Simulation summary

- cubic Fe2 N1 Nb4 (space group Fd3̄m, no. 227): r2SCAN meta-GGA magnetic moment 0.7 Bohr magnetons per atom